Relaxed structures from a DFT study of Ni on Ta's site at the 1/2⟨111⟩ screw dislocation in Ta (Im-3m)

They can include metastable forms and reference structures, such as a clean host or a free molecule. Learned potentials proposed many of the starting structures, and made any amorphous part.

The defect in the dipole's cell (NiTa404), relaxed in PBEsol with the first 222 atoms held:
405
Lattice="20.1175 -20.9409 1.3583 20.1175 20.9409 -1.3583 0 0 8.5265" pbc="T T T"
Ta 20.804 17.443 -1.094
Ta 27.516 10.471 -0.531
Ta 23.479 8.151 -0.363
Ta 23.48 12.792 -0.355
Ta 19.458 5.823 -0.274
Ta 19.456 10.471 -0.34
Ta 19.476 1.164 -0.065
Ta 19.476 19.778 -0.01
Ta 15.485 -1.178 0.117
Ta 10.098 3.543 0.249
Ta 4.705 -1.177 0.336
Ta 30.211 5.833 0.265
Ta 11.452 -3.509 0.509
Ta 26.17 8.152 0.489
Ta 26.17 12.791 0.496
Ta 11.443 -8.153 0.598
Ta 18.118 8.146 0.607
Ta 22.138 10.472 0.596
Ta 8.746 1.156 0.714
Ta 4.737 3.485 0.741
Ta 22.137 5.828 0.661
Ta 22.138 15.115 0.682
Ta 18.129 3.491 0.756
Ta 7.401 -5.836 0.891
Ta 14.124 1.143 0.868
Ta 18.154 -1.172 1.024
Ta 32.905 5.837 1.008
Ta 18.167 -15.114 1.217
Ta 3.366 -3.504 1.169
Ta 7.351 -1.213 1.179
Ta 18.167 -10.471 1.303
Ta 14.141 -3.52 1.258
Ta 28.863 8.154 1.301
Ta 14.135 -12.79 1.402
Ta 14.135 -8.151 1.41
Ta 3.385 1.16 1.489
Ta 12.771 3.489 1.484
Ta 24.823 5.833 1.543
Ta 24.824 10.471 1.48
Ta 10.094 -10.47 1.628
Ta 10.095 -5.832 1.634
Ta 10.096 -1.192 1.639
Ta 16.785 5.818 1.579
Ta 20.797 8.15 1.568
Ta 20.796 12.794 1.581
Ta 24.825 15.109 1.56
Ta 20.803 3.499 1.711
Ta 20.804 17.443 1.748
Ta 16.803 1.158 1.829
Ta 20.829 -19.777 1.908
Ta 7.421 3.49 1.853
Ta 6.049 -3.521 2.023
Ta 16.822 -17.436 2.087
Ta 20.845 -15.119 2.147
Ta 16.823 -3.507 2.117
Ta 12.84 -1.213 2.105
Ta 31.56 8.154 2.078
Ta 16.825 -12.791 2.253
Ta 16.826 -8.151 2.261
Ta 2.035 -1.172 2.281
Ta 27.516 10.471 2.311
Ta 12.789 -10.47 2.43
Ta 12.789 -5.837 2.379
Ta 6.066 1.143 2.444
Ta 27.517 5.838 2.362
Ta 38.271 1.172 2.46
Ta 23.479 8.151 2.48
Ta 19.456 10.471 2.502
Ta 23.48 12.792 2.488
Ta 11.444 1.152 2.59
Ta 15.453 3.483 2.594
Ta 19.458 5.823 2.568
Ta 8.746 -8.153 2.663
Ta 8.739 -3.509 2.764
Ta 19.476 1.164 2.777
Ta 19.476 19.778 2.833
Ta 19.501 -17.442 2.993
Ta 15.485 -1.178 2.959
Ta 10.098 3.543 3.091
Ta 30.211 5.833 3.107
Ta 15.48 -15.108 3.181
Ta 19.509 -12.793 3.16
Ta 15.482 -5.833 3.197
Ta 4.705 -1.177 3.178
Ta 15.481 -10.47 3.261
Ta 26.17 8.152 3.331
Ta 26.17 12.791 3.339
Ta 11.443 -8.153 3.44
Ta 11.452 -3.509 3.352
Ta 18.118 8.146 3.449
Ta 22.138 10.472 3.438
Ta 22.137 5.828 3.503
Ta 22.138 15.115 3.524
Ta 8.746 1.156 3.556
Ta 4.737 3.485 3.583
Ta 18.129 3.491 3.598
Ta 7.401 -5.836 3.733
Ta 14.124 1.143 3.71
Ta 32.905 5.837 3.85
Ta 22.175 -17.45 3.944
Ta 18.154 -1.172 3.866
Ta 3.366 -3.504 4.011
Ta 7.351 -1.213 4.021
Ta 18.167 -15.114 4.059
Ta 18.167 -10.471 4.145
Ta 14.141 -3.52 4.1
Ta 28.863 8.154 4.143
Ta 14.135 -12.79 4.245
Ta 14.135 -8.151 4.252
Ta 3.385 1.16 4.331
Ta 12.771 3.489 4.326
Ta 24.824 10.471 4.322
Ta 16.785 5.818 4.422
Ta 24.823 5.833 4.386
Ta 20.797 8.15 4.41
Ta 20.796 12.794 4.423
Ta 24.825 15.109 4.402
Ta 10.094 -10.47 4.47
Ta 10.095 -5.832 4.476
Ta 10.096 -1.192 4.481
Ta 20.803 3.499 4.553
Ta 20.804 17.443 4.59
Ta 16.803 1.158 4.671
Ta 7.421 3.49 4.695
Ta 20.829 -19.777 4.751
Ta 16.822 -17.436 4.93
Ta 6.049 -3.521 4.865
Ta 12.84 -1.213 4.947
Ta 31.56 8.154 4.92
Ta 20.845 -15.119 4.989
Ta 16.823 -3.507 4.959
Ta 16.824 -12.791 5.095
Ta 16.826 -8.151 5.103
Ta 2.035 -1.172 5.123
Ta 12.789 -5.837 5.221
Ta 27.517 5.837 5.204
Ta 27.516 10.471 5.153
Ta 12.789 -10.47 5.272
Ta 6.066 1.143 5.286
Ta 38.271 1.172 5.302
Ta 23.479 8.151 5.322
Ta 19.456 10.471 5.344
Ta 23.48 12.792 5.33
Ta 11.444 1.152 5.432
Ta 15.453 3.483 5.436
Ta 19.458 5.823 5.41
Ta 8.746 -8.153 5.505
Ta 8.739 -3.509 5.606
Ta 19.476 1.164 5.619
Ta 19.476 19.778 5.675
Ta 19.501 -17.442 5.835
Ta 15.485 -1.178 5.801
Ta 10.098 3.543 5.934
Ta 30.211 5.833 5.949
Ta 15.48 -15.108 6.023
Ta 19.509 -12.793 6.002
Ta 15.482 -5.833 6.039
Ta 4.705 -1.177 6.02
Ta 15.481 -10.47 6.103
Ta 11.452 -3.509 6.194
Ta 26.17 8.152 6.173
Ta 26.17 12.791 6.181
Ta 11.443 -8.153 6.282
Ta 22.137 5.828 6.345
Ta 18.118 8.146 6.291
Ta 22.138 10.472 6.28
Ta 8.746 1.156 6.398
Ta 4.736 3.485 6.425
Ta 18.129 3.491 6.441
Ta 22.138 15.115 6.365
Ta 7.401 -5.836 6.575
Ta 14.124 1.143 6.553
Ta 18.154 -1.172 6.708
Ta 32.905 5.837 6.692
Ta 22.175 -17.45 6.786
Ta 18.167 -15.114 6.901
Ta 3.366 -3.504 6.854
Ta 14.141 -3.52 6.942
Ta 7.351 -1.213 6.863
Ta 18.167 -10.471 6.987
Ta 28.863 8.154 6.985
Ta 14.135 -12.79 7.087
Ta 14.135 -8.151 7.094
Ta 3.385 1.16 7.173
Ta 12.771 3.489 7.168
Ta 24.823 5.833 7.227
Ta 24.824 10.471 7.163
Ta 24.825 15.109 7.244
Ta 10.094 -10.47 7.313
Ta 10.095 -5.832 7.318
Ta 10.096 -1.192 7.323
Ta 16.785 5.818 7.263
Ta 20.797 8.15 7.252
Ta 20.796 12.794 7.264
Ta 20.803 3.499 7.395
Ta 16.803 1.158 7.513
Ta 7.421 3.49 7.536
Ta 20.829 -19.777 7.593
Ta 6.049 -3.521 7.707
Ta 16.822 -17.436 7.772
Ta 20.845 -15.119 7.831
Ta 16.823 -3.507 7.802
Ta 12.839 -1.213 7.789
Ta 31.56 8.154 7.762
Ta 16.824 -12.791 7.938
Ta 16.826 -8.151 7.946
Ta 2.035 -1.172 7.965
Ta 27.517 5.838 8.046
Ta 12.789 -10.47 8.114
Ta 12.789 -5.837 8.063
Ta 6.066 1.143 8.128
Ta 38.271 1.173 8.144
Ta 8.746 -8.153 8.347
Ta 11.444 1.152 8.274
Ta 15.453 3.483 8.277
Ta 8.739 -3.509 8.448
Ta 19.501 -17.442 8.678
Ta 19.508 -12.793 8.845
Ta 15.48 -15.108 8.865
Ta 15.481 -10.47 8.946
Ta 15.482 -5.833 8.882
Ta 22.175 -17.45 9.629
Ta 11.424 10.484 -0.598
Ta 15.442 8.146 -0.405
Ta 15.437 12.801 -0.387
Ta 23.483 3.506 -0.22
Ta 19.457 15.121 -0.249
Ta 34.256 3.519 -0.124
Ta 6.076 5.819 -0.019
Ta 30.207 1.187 0.266
Ta 10.092 8.154 0.268
Ta 27.567 -3.549 0.394
Ta 36.915 -1.162 0.408
Ta 14.113 5.818 0.531
Ta 14.098 10.475 0.483
Ta 26.167 3.516 0.638
Ta 18.117 12.798 0.62
Ta 32.955 1.21 0.723
Ta 31.517 -5.833 0.799
Ta 18.127 17.451 0.796
Ta 22.157 1.169 0.873
Ta 26.195 -1.165 1.024
Ta 22.19 -3.495 1.139
Ta 8.749 5.829 1.104
Ta 18.173 -5.827 1.238
Ta 35.561 -3.488 1.158
Ta 31.556 -1.171 1.162
Ta 22.191 -12.794 1.276
Ta 22.2 -8.139 1.289
Ta 26.21 -10.456 1.416
Ta 26.211 -5.818 1.365
Ta 28.853 3.508 1.39
Ta 12.77 8.147 1.373
Ta 12.761 12.808 1.388
Ta 16.776 10.474 1.516
Ta 35.599 1.175 1.563
Ta 16.779 15.125 1.607
Ta 30.216 -8.156 1.653
Ta 30.214 -3.532 1.674
Ta 24.828 1.17 1.778
Ta 34.22 -5.817 1.921
Ta 20.835 -1.166 1.961
Ta 31.565 3.506 1.978
Ta 24.878 -3.494 2.131
Ta 20.854 -10.468 2.237
Ta 20.852 -5.821 2.173
Ta 28.855 -1.168 2.158
Ta 24.867 -12.791 2.289
Ta 24.884 -8.134 2.294
Ta 34.231 -1.15 2.295
Ta 11.441 5.826 2.252
Ta 11.431 10.472 2.256
Ta 15.443 8.145 2.437
Ta 28.871 -10.455 2.502
Ta 28.871 -5.825 2.455
Ta 15.435 12.802 2.453
Ta 27.467 1.21 2.629
Ta 23.483 3.505 2.621
Ta 19.458 15.12 2.593
Ta 34.256 3.519 2.719
Ta 6.075 5.816 2.824
Ta 32.878 -3.503 2.898
Ta 23.508 -1.162 2.904
Ta 19.505 -3.499 3.029
Ta 23.521 -15.122 3.132
Ta 30.205 1.19 3.109
Ta 10.092 8.15 3.11
Ta 23.531 -10.465 3.222
Ta 19.512 -8.148 3.172
Ta 23.524 -5.816 3.165
Ta 27.546 -3.506 3.236
Ta 36.917 -1.161 3.251
Ta 14.1 10.476 3.327
Ta 27.536 -12.791 3.361
Ta 27.548 -8.124 3.37
Ta 14.114 5.817 3.374
Ta 26.166 3.521 3.48
Ta 18.115 12.797 3.463
Ta 32.954 1.211 3.565
Ta 18.127 17.451 3.639
Ta 31.537 -5.824 3.658
Ta 22.152 1.172 3.714
Ta 26.181 -1.145 3.866
Ta 8.749 5.829 3.948
Ta 22.185 -3.491 3.981
Ta 35.562 -3.486 4.001
Ta 31.552 -1.165 4.009
Ta 22.189 -12.793 4.119
Ta 22.197 -8.141 4.133
Ta 18.171 -5.827 4.081
Ta 26.211 -5.809 4.199
Ta 28.855 3.51 4.232
Ta 12.767 8.152 4.212
Ta 12.75 12.806 4.24
Ta 26.2 -10.467 4.257
Ta 35.6 1.175 4.406
Ta 16.775 10.473 4.358
Ta 16.78 15.126 4.449
Ta 30.199 -8.125 4.494
Ta 30.191 -3.555 4.517
Ta 24.82 1.179 4.616
Ta 34.228 -5.813 4.76
Ta 20.833 -1.166 4.804
Ta 31.568 3.506 4.822
Ta 20.855 -5.821 5.016
Ta 24.856 -3.491 4.978
Ta 28.86 -1.155 5
Ta 24.865 -12.796 5.129
Ta 20.853 -10.467 5.08
Ta 24.875 -8.128 5.147
Ta 34.23 -1.152 5.137
Ta 11.441 5.828 5.094
Ta 11.421 10.486 5.096
Ta 28.879 -10.453 5.348
Ta 15.44 8.145 5.28
Ta 15.433 12.804 5.296
Ta 28.857 -5.826 5.377
Ta 19.456 15.121 5.436
Ta 27.466 1.213 5.47
Ta 23.483 3.505 5.465
Ta 34.256 3.518 5.562
Ta 32.861 -3.504 5.744
Ta 23.509 -1.161 5.748
Ta 6.077 5.819 5.666
Ta 19.505 -3.499 5.873
Ta 23.521 -15.121 5.976
Ta 19.511 -8.148 6.015
Ta 23.536 -5.816 6.004
Ta 30.204 1.188 5.952
Ta 10.092 8.154 5.952
Ta 23.534 -10.464 6.065
Ta 27.521 -3.468 6.072
Ta 36.915 -1.162 6.094
Ta 27.536 -12.787 6.204
Ta 27.533 -8.152 6.212
Ta 14.113 5.817 6.215
Ta 14.099 10.476 6.166
Ta 26.167 3.519 6.323
Ta 18.114 12.797 6.305
Ta 32.947 1.201 6.406
Ta 31.536 -5.831 6.493
Ta 18.124 17.451 6.481
Ta 22.153 1.17 6.558
Ta 26.189 -1.15 6.716
Ta 22.187 -3.493 6.825
Ta 35.555 -3.489 6.843
Ta 31.538 -1.186 6.844
Ta 8.749 5.829 6.789
Ta 18.171 -5.827 6.923
Ta 22.19 -12.792 6.961
Ta 22.196 -8.141 6.973
Ta 26.208 -10.454 7.111
Ta 26.249 -5.815 7.063
Ta 28.854 3.507 7.075
Ta 12.769 8.15 7.057
Ta 12.752 12.805 7.075
Ta 35.596 1.173 7.247
Ta 16.776 10.473 7.199
Ta 30.188 -8.112 7.342
Ta 16.776 15.125 7.29
Ta 30.176 -3.605 7.365
Ta 24.823 1.174 7.461
Ta 34.205 -5.816 7.61
Ta 20.834 -1.167 7.647
Ta 31.565 3.504 7.663
Ta 24.881 -3.498 7.821
Ta 20.854 -10.467 7.922
Ta 20.857 -5.822 7.859
Ta 28.87 -1.184 7.852
Ta 11.439 5.828 7.935
Ta 24.865 -12.793 7.971
Ta 24.884 -8.13 7.986
Ta 34.227 -1.152 7.976
Ta 28.875 -10.449 8.188
Ni 28.871 -5.865 8.193
Ta 27.471 1.2 8.315
Ta 32.861 -3.507 8.583
Ta 23.513 -1.167 8.592
Ta 19.509 -3.499 8.714
Ta 23.521 -15.122 8.818
Ta 23.547 -5.816 8.839
Ta 23.532 -10.465 8.909
Ta 19.514 -8.148 8.857
Ta 27.537 -12.789 9.045
Ta 27.557 -8.113 9.052

The defect in the dipole's cell (NiTa404), relaxed in PBEsol with the first 222 atoms held:
405
Lattice="20.1175 -20.9409 1.3583 20.1175 20.9409 -1.3583 0 0 8.5265" pbc="T T T"
Ta 20.804 17.443 -1.094
Ta 27.516 10.471 -0.531
Ta 15.443 8.143 -0.408
Ta 23.479 8.151 -0.363
Ta 15.443 12.799 -0.393
Ta 23.48 12.792 -0.355
Ta 19.458 5.823 -0.274
Ta 19.456 10.471 -0.34
Ta 23.482 3.508 -0.218
Ta 19.46 15.12 -0.248
Ta 19.476 1.164 -0.065
Ta 19.476 19.778 -0.01
Ta 10.098 3.543 0.249
Ta 4.705 -1.177 0.336
Ta 30.21 1.193 0.26
Ta 30.211 5.833 0.265
Ta 36.921 -1.159 0.41
Ta 11.452 -3.509 0.509
Ta 14.115 5.815 0.529
Ta 26.17 8.152 0.489
Ta 14.104 10.471 0.475
Ta 26.17 12.791 0.496
Ta 26.166 3.521 0.641
Ta 18.118 8.146 0.607
Ta 22.138 10.472 0.596
Ta 18.118 12.797 0.62
Ta 8.746 1.156 0.714
Ta 32.955 1.214 0.72
Ta 22.137 5.828 0.661
Ta 22.138 15.115 0.682
Ta 31.557 -5.825 0.795
Ta 18.129 3.491 0.756
Ta 18.13 17.451 0.797
Ta 7.401 -5.836 0.891
Ta 14.124 1.143 0.868
Ta 22.152 1.173 0.875
Ta 3.366 -3.504 1.169
Ta 35.57 -3.484 1.158
Ta 7.351 -1.213 1.179
Ta 31.56 -1.156 1.185
Ta 28.863 8.154 1.301
Ta 28.854 3.51 1.389
Ta 12.771 8.145 1.365
Ta 12.771 12.797 1.38
Ta 12.771 3.489 1.484
Ta 24.823 5.833 1.543
Ta 16.779 10.472 1.513
Ta 24.824 10.471 1.48
Ta 10.095 -5.832 1.634
Ta 30.208 -3.543 1.65
Ta 10.096 -1.192 1.639
Ta 16.785 5.818 1.579
Ta 20.797 8.15 1.568
Ta 20.796 12.794 1.581
Ta 16.786 15.125 1.607
Ta 24.825 15.109 1.56
Ta 20.803 3.499 1.711
Ta 20.804 17.443 1.748
Ta 16.803 1.158 1.829
Ta 24.821 1.179 1.782
Ta 34.231 -5.815 1.916
Ta 6.049 -3.521 2.023
Ta 31.567 3.509 1.977
Ta 12.84 -1.213 2.105
Ta 28.862 -1.151 2.151
Ta 11.442 5.825 2.249
Ta 2.035 -1.172 2.281
Ta 34.24 -1.143 2.297
Ta 27.516 10.471 2.311
Ta 27.517 5.838 2.362
Ta 15.443 8.143 2.435
Ta 15.443 12.799 2.449
Ta 23.479 8.151 2.48
Ta 19.456 10.471 2.502
Ta 23.48 12.792 2.488
Ta 11.444 1.152 2.59
Ta 27.466 1.213 2.636
Ta 15.453 3.483 2.594
Ta 23.482 3.508 2.624
Ta 19.458 5.823 2.568
Ta 19.46 15.12 2.594
Ta 8.746 -8.153 2.663
Ta 8.739 -3.509 2.764
Ta 19.476 1.164 2.777
Ta 19.476 19.778 2.833
Ta 32.885 -3.49 2.888
Ta 30.21 1.193 3.102
Ta 10.098 3.543 3.091
Ta 30.211 5.833 3.107
Ta 4.705 -1.177 3.178
Ta 36.921 -1.159 3.252
Ta 26.17 8.152 3.331
Ta 14.104 10.471 3.317
Ta 26.17 12.791 3.339
Ta 11.452 -3.509 3.352
Ta 14.115 5.815 3.371
Ta 18.118 8.146 3.449
Ta 22.138 10.472 3.438
Ta 26.166 3.521 3.483
Ta 22.137 5.828 3.503
Ta 18.118 12.796 3.462
Ta 22.138 15.115 3.524
Ta 31.557 -5.825 3.637
Ta 8.746 1.156 3.556
Ta 32.955 1.214 3.562
Ta 18.129 3.491 3.598
Ta 18.13 17.451 3.639
Ta 7.401 -5.836 3.733
Ta 14.124 1.143 3.71
Ta 22.152 1.173 3.717
Ta 3.366 -3.504 4.011
Ta 35.569 -3.484 4
Ta 7.351 -1.213 4.021
Ta 31.56 -1.156 4.027
Ta 28.863 8.154 4.143
Ta 28.854 3.51 4.232
Ta 12.771 8.145 4.207
Ta 12.771 12.797 4.222
Ta 12.771 3.489 4.326
Ta 24.824 10.471 4.322
Ta 16.785 5.818 4.422
Ta 24.823 5.833 4.386
Ta 20.797 8.15 4.41
Ta 16.779 10.472 4.355
Ta 20.796 12.794 4.423
Ta 16.786 15.125 4.449
Ta 24.825 15.109 4.402
Ta 10.095 -5.832 4.476
Ta 30.208 -3.543 4.492
Ta 10.096 -1.192 4.481
Ta 24.821 1.179 4.624
Ta 20.803 3.499 4.553
Ta 20.804 17.443 4.59
Ta 16.803 1.158 4.671
Ta 34.231 -5.815 4.759
Ta 31.567 3.509 4.819
Ta 6.049 -3.521 4.865
Ta 12.84 -1.213 4.947
Ta 28.862 -1.152 4.993
Ta 2.035 -1.172 5.123
Ta 34.24 -1.143 5.139
Ta 11.441 5.825 5.091
Ta 27.517 5.837 5.204
Ta 27.516 10.471 5.153
Ta 15.443 8.143 5.277
Ta 23.479 8.151 5.322
Ta 19.456 10.471 5.344
Ta 15.443 12.799 5.292
Ta 23.48 12.792 5.33
Ta 11.444 1.152 5.432
Ta 15.453 3.483 5.436
Ta 19.458 5.823 5.41
Ta 19.46 15.12 5.436
Ta 8.746 -8.153 5.505
Ta 27.466 1.213 5.478
Ta 23.482 3.508 5.466
Ta 8.739 -3.509 5.606
Ta 19.476 1.164 5.619
Ta 32.885 -3.489 5.73
Ta 19.476 19.778 5.675
Ta 30.21 1.193 5.944
Ta 10.098 3.543 5.934
Ta 30.211 5.833 5.949
Ta 4.705 -1.177 6.02
Ta 36.921 -1.159 6.094
Ta 11.452 -3.509 6.194
Ta 14.115 5.815 6.213
Ta 26.17 8.152 6.173
Ta 14.104 10.471 6.159
Ta 26.17 12.791 6.181
Ta 26.166 3.521 6.325
Ta 22.137 5.828 6.345
Ta 18.118 8.146 6.291
Ta 22.138 10.472 6.28
Ta 18.118 12.796 6.304
Ta 8.746 1.156 6.398
Ta 32.955 1.214 6.405
Ta 18.129 3.491 6.441
Ta 22.138 15.115 6.365
Ta 31.557 -5.825 6.479
Ta 18.13 17.451 6.481
Ta 7.401 -5.836 6.575
Ta 14.124 1.143 6.553
Ta 22.152 1.173 6.559
Ta 35.569 -3.484 6.842
Ta 3.366 -3.504 6.854
Ta 7.351 -1.213 6.863
Ta 31.56 -1.156 6.869
Ta 12.771 8.145 7.049
Ta 28.863 8.154 6.985
Ta 28.854 3.51 7.073
Ta 12.771 12.797 7.063
Ta 12.771 3.489 7.168
Ta 24.823 5.833 7.227
Ta 16.779 10.472 7.197
Ta 24.824 10.471 7.163
Ta 24.825 15.109 7.244
Ta 10.095 -5.832 7.318
Ta 30.208 -3.543 7.334
Ta 10.096 -1.192 7.323
Ta 16.785 5.818 7.263
Ta 20.797 8.15 7.252
Ta 20.796 12.794 7.264
Ta 16.786 15.125 7.291
Ta 20.803 3.499 7.395
Ta 16.803 1.158 7.513
Ta 24.821 1.179 7.466
Ta 34.231 -5.815 7.6
Ta 6.049 -3.521 7.707
Ta 31.567 3.509 7.661
Ta 12.839 -1.213 7.789
Ta 28.862 -1.152 7.835
Ta 11.442 5.825 7.933
Ta 2.035 -1.172 7.965
Ta 34.24 -1.143 7.981
Ta 27.517 5.838 8.046
Ta 8.746 -8.153 8.347
Ta 11.444 1.152 8.274
Ta 27.466 1.213 8.32
Ta 15.453 3.483 8.277
Ta 8.739 -3.509 8.448
Ta 32.885 -3.489 8.572
Ta 11.428 10.471 -0.603
Ta 34.258 3.523 -0.125
Ta 6.07 5.821 -0.013
Ta 15.486 -1.181 0.116
Ta 10.092 8.146 0.262
Ta 27.534 -3.49 0.416
Ta 27.526 -8.146 0.532
Ta 11.444 -8.153 0.599
Ta 4.732 3.493 0.745
Ta 18.155 -1.174 1.023
Ta 26.181 -1.144 1.032
Ta 32.908 5.839 1.008
Ta 22.173 -3.498 1.146
Ta 8.745 5.827 1.104
Ta 18.166 -15.113 1.206
Ta 18.168 -5.828 1.228
Ta 22.176 -12.777 1.283
Ta 18.188 -10.471 1.306
Ta 22.177 -8.164 1.297
Ta 14.142 -3.522 1.257
Ta 14.141 -12.788 1.406
Ta 26.2 -10.47 1.414
Ta 14.141 -8.153 1.413
Ta 26.186 -5.82 1.374
Ta 3.384 1.163 1.49
Ta 10.097 -10.47 1.631
Ta 30.209 -8.146 1.636
Ta 35.603 1.181 1.562
Ta 20.83 -19.772 1.909
Ta 7.419 3.493 1.854
Ta 20.83 -1.168 1.965
Ta 16.824 -17.433 2.083
Ta 20.847 -15.102 2.149
Ta 16.825 -3.51 2.113
Ta 31.563 8.156 2.08
Ta 20.849 -5.84 2.177
Ta 24.849 -3.491 2.151
Ta 11.427 10.471 2.24
Ta 16.838 -12.777 2.256
Ta 24.844 -12.79 2.298
Ta 20.847 -10.471 2.271
Ta 16.84 -8.165 2.266
Ta 24.843 -8.151 2.313
Ta 12.799 -10.47 2.432
Ta 12.792 -5.839 2.38
Ta 6.064 1.146 2.444
Ta 28.871 -10.47 2.496
Ta 28.86 -5.826 2.493
Ta 38.273 1.176 2.459
Ta 34.259 3.525 2.717
Ta 6.069 5.822 2.827
Ta 23.502 -1.16 2.913
Ta 19.502 -17.431 2.991
Ta 19.503 -3.509 3.028
Ta 15.487 -1.182 2.959
Ta 23.511 -15.107 3.144
Ta 19.506 -12.796 3.15
Ta 10.091 8.146 3.105
Ta 15.489 -15.102 3.179
Ta 23.522 -10.47 3.223
Ta 19.507 -8.148 3.163
Ta 15.49 -5.839 3.196
Ta 23.512 -5.833 3.171
Ta 15.5 -10.47 3.271
Ta 27.532 -3.49 3.258
Ta 27.526 -12.792 3.361
Ta 11.446 -8.155 3.442
Ta 27.525 -8.149 3.376
Ta 4.733 3.493 3.588
Ta 32.909 5.839 3.85
Ta 22.172 -17.44 3.946
Ta 18.156 -1.176 3.865
Ta 26.181 -1.144 3.873
Ta 8.745 5.828 3.946
Ta 22.174 -3.5 3.987
Ta 18.177 -15.097 4.061
Ta 22.166 -12.757 4.131
Ta 22.166 -8.183 4.145
Ta 18.178 -5.845 4.082
Ta 14.143 -3.524 4.1
Ta 14.145 -12.787 4.246
Ta 18.216 -10.471 4.158
Ta 26.185 -5.821 4.214
Ta 26.181 -10.471 4.267
Ta 14.145 -8.154 4.254
Ta 3.384 1.164 4.332
Ta 35.602 1.18 4.404
Ta 10.096 -10.47 4.471
Ta 30.208 -8.146 4.478
Ta 7.419 3.494 4.696
Ta 20.83 -19.772 4.751
Ta 20.83 -1.169 4.807
Ta 16.827 -17.429 4.925
Ta 31.564 8.154 4.921
Ta 20.846 -15.094 4.988
Ta 20.847 -5.847 5.016
Ta 16.828 -3.514 4.955
Ta 24.85 -3.49 4.994
Ta 16.847 -12.778 5.095
Ta 24.843 -12.787 5.135
Ni 20.852 -10.47 5.082
Ta 16.848 -8.163 5.104
Ta 11.427 10.471 5.083
Ta 24.842 -8.155 5.15
Ta 12.793 -5.839 5.221
Ta 12.797 -10.47 5.276
Ta 28.866 -10.47 5.337
Ta 28.86 -5.827 5.335
Ta 6.064 1.146 5.287
Ta 38.272 1.176 5.3
Ta 34.26 3.523 5.558
Ta 6.067 5.821 5.669
Ta 19.504 -17.432 5.834
Ta 15.486 -1.181 5.801
Ta 23.501 -1.161 5.755
Ta 19.505 -3.509 5.871
Ta 10.092 8.147 5.946
Ta 15.488 -15.101 6.02
Ta 23.51 -15.106 5.977
Ta 19.533 -12.751 5.989
Ta 19.533 -8.192 6.004
Ta 15.489 -5.84 6.037
Ta 23.511 -5.835 6.004
Ta 15.501 -10.47 6.102
Ta 23.483 -10.471 6.061
Ta 27.533 -3.492 6.1
Ta 27.526 -12.794 6.203
Ta 27.525 -8.147 6.217
Ta 11.446 -8.153 6.283
Ta 4.735 3.488 6.429
Ta 18.154 -1.176 6.707
Ta 26.18 -1.145 6.716
Ta 32.909 5.838 6.691
Ta 22.174 -17.44 6.788
Ta 22.175 -3.5 6.829
Ta 8.745 5.829 6.788
Ta 18.177 -15.097 6.892
Ta 18.179 -5.844 6.913
Ta 14.144 -3.522 6.941
Ta 22.187 -12.795 6.971
Ta 18.165 -10.471 6.997
Ta 22.189 -8.145 6.984
Ta 14.145 -12.785 7.088
Ta 26.184 -10.47 7.101
Ta 14.144 -8.155 7.096
Ta 26.183 -5.82 7.056
Ta 3.384 1.162 7.173
Ta 35.603 1.18 7.245
Ta 10.098 -10.47 7.314
Ta 30.209 -8.146 7.319
Ta 7.42 3.492 7.538
Ta 20.829 -19.773 7.592
Ta 20.829 -1.168 7.648
Ta 16.827 -17.427 7.769
Ta 20.842 -15.098 7.826
Ta 16.828 -3.515 7.799
Ta 24.851 -3.486 7.836
Ta 31.561 8.154 7.763
Ta 16.842 -12.785 7.934
Ta 20.847 -10.47 7.892
Ta 16.844 -8.157 7.942
Ta 20.843 -5.843 7.854
Ta 24.847 -12.787 7.973
Ta 24.847 -8.154 7.988
Ta 12.792 -10.47 8.119
Ta 12.793 -5.839 8.063
Ta 6.064 1.145 8.129
Ta 38.272 1.174 8.143
Ta 28.866 -10.47 8.181
Ta 28.86 -5.828 8.177
Ta 23.501 -1.159 8.597
Ta 19.503 -17.435 8.674
Ta 19.504 -3.506 8.71
Ta 23.519 -15.122 8.83
Ta 19.519 -12.773 8.84
Ta 15.485 -15.103 8.861
Ta 23.505 -10.47 8.911
Ta 19.519 -8.168 8.854
Ta 15.487 -5.838 8.879
Ta 23.52 -5.818 8.858
Ta 27.526 -12.794 9.044
Ta 15.481 -10.471 8.957
Ta 22.172 -17.442 9.631
